Q: What does EV93 give for C6H10N4O [P-1, no. 2] (remark: doubtful)?
A: The hole conductivity effective mass (directional harmonic mean) is 5.727 m₀.

Task: estimate the DFT-PBEsol result for HfAl2C2 [P3m1].
Answer: cell volume per atom 13.1 Å3/atom